DFT results

We ran DFT-PBEsol on Ti at the coincidence interface of Rh(111) with N-terminated WC-type TaN(0001) (one solute atom per 1.00 nm², matched at 16:13 surface cells, rotated by 13.9°, TaN strained by 1.5% and 1.5%) (remark: not checked against measurements; an idealized interface, with no sites tried inside the TaN) and found that its solute segregation energy to the lowest-energy site from a substitutional site in bulk Rh (negative if bound) is -1.29 eV.

When Cr impurity at the Σ5 (310)[001] symmetric tilt grain boundary in face-centered cubic Rh (solute swapped for a Rh atom 0.6 Å from the plane of the boundary, one per 0.91 nm² of boundary area) is calculated with DFT-r2SCAN (remark: this method missed its lab check), the E_seg vs. substitutional solute in bulk Rh (E_seg < 0: segregation favored) is 0.19 eV.